Simulation summary

Task: estimate the r²SCAN result for CaPtGa2O5 [Pccn].
Answer: magnetic moment 0.00 μB per atom

Task: estimate the r²SCAN result for Ba2CuZrN3 [Cmme, no. 67].
Answer: magnetic moment 0.00 μB per atom

Task: estimate the r2SCAN+rVV10 result for IrSb2O5 [Pc, no. 7] (remark: the magnetic order is undecided).
Answer: magnetic moment 0.01 μB per atom

Q: What does r²SCAN give for Ca3RuCu2 [P-1, no. 2] (remark: the magnetic order is undecided)?
A: The magnetic moment is 0.13 μB per atom.

Q: What does r²SCAN give for zinc germanium nitride [Pmc21, no. 26]?
A: The magnetic moment is 0.00 μB per atom.

Task: estimate the r2SCAN+rVV10 result for Al2CO5 [P2, no. 3].
Answer: magnetic moment 0.00 μB per atom

Task: estimate the r2SCAN+rVV10 result for Nb3SbS6 [P-1, no. 2] (remark: the magnetic order is undecided).
Answer: magnetic moment 0.00 μB per atom

Q: What does r²SCAN give for SrYSnSb3 [P-3m1, no. 164]?
A: The magnetic moment is 0.00 μB per atom.

Task: estimate the r2SCAN+U result for Na2AgCr2O8 [P21/c, no. 14].
Answer: magnetic moment 0.00 μB per atom

Q: What does HSE06 give for Li2MnO2 [I-42d]?
A: The magnetic moment is 0.00 μB per atom.

Q: What does r²SCAN give for LiAg2VO4 [Pmn21, no. 31]?
A: The magnetic moment is 0.00 μB per atom.

Q: What does r2SCAN+U give for BaFe4O7 [Pmmn, no. 59]?
A: The magnetic moment is 0.00 μB per atom.